DFT results

Q: What does r2SCAN+rVV10//rev-vdW-DF2 give for the reaction RhCp(CO)2* → Rh(cyclo[CCHCHCHCH])(CO)2* + H* on Rh(100) (remark: this method puts whole depositions too far uphill; an adsorbate's ring lies on the surface, and has nearly left its metal)?
A: The reaction energy (each species adsorbed separately) is -0.66 eV.

Q: What does HSE06-D3(BJ)//r2SCAN+rVV10 give for the ligand transfer F* + AlCl(CH3)2 → CH3* + AlFCl(CH3), which hands CH3 to a top Mg atom (originally bonded to 5 F) on (110)-oriented MgF2 surface (1.58 nm² cell) (remark: not checked against measurements; the product has a lower form)?
A: The reaction energy (from the separated reactants to the separated products) is 2.00 eV and the desorption energy of the gaseous product is 2.68 eV.

Task: estimate the RPBE//rev-vdW-DF2 result for the reaction Hf(NH)Cl* → HfCl* + NH* on Hf/N-terminated HfN(100) (remark: this method puts whole depositions too far uphill).
Answer: reaction energy (each species adsorbed separately) 2.17 eV

Q: What does rev-vdW-DF2 give for the reaction SiHF3* → SiHF2* + F* on Si-terminated Mo5Si3(110) (remark: not checked against measurements)?
A: The reaction energy (each species adsorbed separately) is -0.82 eV.

Q: What does r2SCAN+rVV10//rev-vdW-DF2 give for the reaction HiPr-amd* → iPr-amd* + H* on Al-terminated Ni2Al3(10-11) (HiPr-amd: N,N'-diisopropylacetamidine, iPr-amd: N,N'-diisopropylacetamidinate) (remark: not checked against measurements)?
A: The reaction energy (each species adsorbed separately) is -0.61 eV.

Q: What does r2SCAN+rVV10 give for the reaction Zn-O + CH3OH → Zn-OCH3 + H-O of one molecule with one Zn-O bond in InGaZnO4 (amorphous) (at one 1.99 Å bond picked as typical, with the attacked Zn bonded to 5 O, and the leaving O to 3 Zn and 1 Ga at angles of 101°, 105° and 132° to the bond) (remark: this method missed its lab check on reaction energies; a learned potential made the glass; other bonds change too; the search is unsure in glasses with a metal)?
A: The reaction energy (from the free gas and the empty glass, negative if favourable) is 2.40 eV.

Task: estimate the r2SCAN on r2SCAN+rVV10 geometries result for the reaction Hf-O + HBr → Hf-Br + H-O of one molecule with one Hf-O bond in Hf2Si2O5N2 (amorphous) (at one 1.97 Å bond picked as typical, with the attacked Hf bonded to 4 O and 2 N, and the leaving O to 2 Hf at an angle of 132° to the bond) (remark: the same calculation in r2SCAN+rVV10 missed its lab check on reaction energies; a learned potential made the glass; other bonds change too; the search is unsure in glasses with a metal; the molecule falls apart with no barrier; the attacked bond doesn't fully break).
Answer: reaction energy (from the free gas and the empty glass, negative if favourable) 1.35 eV

Task: estimate the RPBE//r2SCAN+rVV10 result for the etch step PF3(g) → F (on 2 Mg) + PF2 (on 2 Mg and 1 O), with the surface's Mg-O parted (PF3 breaking its P-F bond) on clean (100) facet of MgO (1.41 nm² cell) (remark: not checked against measurements; the product is barely a minimum).
Answer: reaction energy (from the separated reactants to the product) 0.39 eV

Q: What does r2SCAN+rVV10//rev-vdW-DF2 give for dissociation of adsorbed HI into adsorbed H and I on Si-terminated CoSi2(111) precovered with 7.2 I per nm² (1.12 nm² cell) (remark: not checked against measurements)?
A: The reaction energy (each species adsorbed separately) is -0.49 eV.

Q: What does RPBE//r2SCAN+rVV10 give for the etch step Cl(g) → Cl (on its neighbour Si), with none of the surface's bonds parted (the first reaction of Cl• near the C-Si back bond of (*Si)2(*SiCl)CCl; C in place of the reacting Si atom) on Si(100)-(2×1), with one Cl on each dimer atom (1.18 nm² cell) (remark: not checked against measurements; a structure isn't fully relaxed; its electronic state is in doubt; without the halogen atom's spin-orbit coupling)?
A: The reaction energy (from the separated reactants to the product) is -0.84 eV.

Task: estimate the optB88-vdW//rev-vdW-DF2 result for the reaction of adsorbed cyclo[C(CH2CH3)(O)CHCCHCH] with adsorbed O to adsorbed cyclo[C(CH2CH3)(O)CHCCCH] and OH on Ir(100) (remark: not checked against measurements).
Answer: reaction energy (each species adsorbed separately) -0.08 eV

Q: What does RPBE//r2SCAN+rVV10 give for the etch step *RuO2 + *Cl → RuO2Cl(g) (the Ru is an adatom, and takes Cl from the terrace) on Ru(10-10) with 6.5 Cl per nm² on its terrace (0.92 nm² cell) (remark: not checked against measurements; its electronic state is in doubt; r2SCAN+rVV10's magnetism here may be an artefact)?
A: The reaction energy (to the adsorbed products, before desorption) is -0.19 eV.

Task: estimate the r2SCAN+rVV10 result for the reaction O-H* + GaMe3 → O-GaMe2* + CH4 (first ligand exchange) on hydroxylated monoclinic HfO2(-111), with 2.3 terminal OH and 2.3 bridging OH per nm² (1.31 nm² cell) (remark: not checked against measurements; other bonds change too).
Answer: reaction energy (from the separated reactants to the separated products) -1.16 eV, reaction energy (from the separated reactants to the adsorbed products, before desorption) -1.49 eV and desorption energy of the gaseous product 0.33 eV

Task: estimate the r2SCAN+rVV10 result for the ligand transfer F* + SiCl2(CH3)2 → Cl* + SiFCl(CH3)2, which hands Cl to a top Sc atom (originally bonded to 6 F) on ScF3 (100) facet at its site of sixfold coordination (1.62 nm² cell) (remark: not checked against measurements; other bonds change too).
Answer: reaction energy (from the most strongly bound state found to the separated products) 1.18 eV

Task: estimate the PBE0-D3(BJ) on r2SCAN+rVV10 geometries result for the reaction B-N + H2S → B-SH + H-N of one molecule with one B-N bond in a-BN with sp² hybridization (at one 1.41 Å bond picked for a low transition state, with the attacked B bonded to 3 N, and the leaving N to 3 B at angles of 112° and 123° to the bond) (remark: the same calculation in r2SCAN+rVV10 missed its lab check on reaction energies; the glass is a bond-switching model; other bonds change too; the attacked bond doesn't fully break).
Answer: reaction energy (from the free gas and the empty glass, negative if favourable) 0.00 eV

Task: estimate the r2SCAN+rVV10 result for the reaction Al-O + HCl → Al-Cl + H-O of one molecule with one Al-O bond in amorphous LaAlO3 (at one 1.76 Å bond picked as typical, with the attacked Al bonded to 4 O, and the leaving O to 2 Al and 1 La at angles of 120° and 134° to the bond) (remark: this method missed its lab check on reaction energies; a learned potential made the glass; other bonds change too; the search is unsure in glasses with a metal; the molecule falls apart with no barrier; the attacked bond doesn't fully break).
Answer: reaction energy (from the free gas and the empty glass, negative if favourable) 0.75 eV

Task: estimate the optB88-vdW//rev-vdW-DF2 result for the splitting of Al(CH3)3Cl* into Al(CH3)2Cl* and CH3* on the NiAl(100) surface with aluminum as the outermost layer (remark: this method puts whole depositions too far uphill; a bond is so stretched that an adsorbate may be little more than its pieces).
Answer: reaction energy (each species adsorbed separately) -0.83 eV

Q: What does r2SCAN+rVV10//rev-vdW-DF2 give for the decomposition of adsorbed SiH3Cl to adsorbed SiH2Cl and adsorbed H on silicon-terminated C54 TiSi2(111) with 5.9 preadsorbed iodine atoms per square nanometer (1.36 nm² cell) (remark: not checked against measurements; the surface itself rearranges; the layer has a lower arrangement that the search missed)?
A: The reaction energy (each species adsorbed separately) is 0.09 eV.

Task: estimate the HSE06-D3(BJ)//r2SCAN+rVV10 result for the reaction GeCl4(g) + H* → GeCl3* + HCl(g) (exchange with a surface group; the two bonds swap partners) at a surface Ge atom on H-passivated Ge(001)-(2×1) (2.56 nm² cell) (remark: not checked against measurements).
Answer: reaction energy (from the separated reactants to the separated products) -0.72 eV

Task: estimate the rev-vdW-DF2 result for the reaction Ni(CH2CHCH2)(Cp)* + H* → Ni(Cp)* + CH3CHCH2* on Ni/Si-terminated NiSi(010) (axes b < a < c) (remark: this method puts whole depositions too far uphill).
Answer: reaction energy (each species adsorbed separately) -1.77 eV

Task: estimate the optB88-vdW//rev-vdW-DF2 result for the reaction NiCl2* + Si* → NiCl* + SiCl* on Ni(111) (remark: this method puts whole depositions too far uphill).
Answer: reaction energy (each species adsorbed separately) 0.11 eV

Task: estimate the r2SCAN+rVV10//rev-vdW-DF2 result for the reaction CuCl* + Al* → AlCl* + Cu* on Al/Cu-terminated θ-CuAl2(101) (remark: this method puts whole depositions too far uphill).
Answer: reaction energy (each species adsorbed separately) -0.05 eV

Q: What does r2SCAN+rVV10 give for the reaction P-O + CH3OH → P-OCH3 + H-O of one molecule with one P-O bond in B- and P-doped silica glass with B:P:Si = 3:2:14 (simulated as Si28B6P4O75) (at one 1.58 Å bond picked for a low transition state, with the attacked P bonded to 4 O, and the leaving O to 1 P and 1 Si at an angle of 137° to the bond) (remark: this method missed its lab check on reaction energies; the glass is a bond-switching model)?
A: The reaction energy (from the free gas and the empty glass, negative if favourable) is -0.65 eV.

Task: estimate the optB88-vdW//rev-vdW-DF2 result for the reaction NH* + O* → OH* + N* on Al/Cu-terminated η2-CuAl(001) (axes b < c < a) (remark: not checked against measurements).
Answer: reaction energy (each species adsorbed separately) 0.69 eV